compound & symmetry & theory & remark & highest Γ-point phonon frequency [1/cm] \\
\hline
Co2PtNi & Pmmm & DFT (PBEsol) & without LO-TO splitting & 255 \\
Cd4Cu3 & I4/mmm & PET-MAD-S 1.6 (machine-learned potential) & without LO-TO splitting & 197 \\
NaAuCl₄ & P2₁/c, monoclinic & PET-OMAD-S+D3(BJ) (machine-learned potential) & without LO-TO splitting & 373 \\
HfNAt & Pmmn, orthorhombic & PET-MAD-S 1.6+D3(BJ) (machine-learned potential) & without LO-TO splitting & 672 \\
ScAlTa₂O₈ & I4̄, tetragonal & SevenNet-l3i5 (machine-learned potential) & without LO-TO splitting & 790 \\
Ni₃Zn₂Sn & P3̄m1, trigonal & PET-OMat-S (machine-learned potential) & without LO-TO splitting & 220 \\
Na₂NbVS₄ & P6̄m2, hexagonal & DFT (PBEsol) & without LO-TO splitting & 444 \\
CoPdZnO₄ & Imma, orthorhombic & PET-OMat-S (machine-learned potential) & without LO-TO splitting & 598 \\
Mg₃MnO₄ & Cmmm, orthorhombic & MACE-MPA-0 (machine-learned potential) & not the ground state; without LO-TO splitting & 525 \\
BaAg2GaSe4 & I-42m & DFT (PBEsol) & without LO-TO splitting & 240 \\
PbH₃BCl₅NSi & P2₁/m, monoclinic & rVV10 & without LO-TO splitting & 1852 \\
Mg₂SnSiN₄ & I4̄, tetragonal & MACE-MPA-0+D3(BJ) (machine-learned potential) & without LO-TO splitting & 720 \\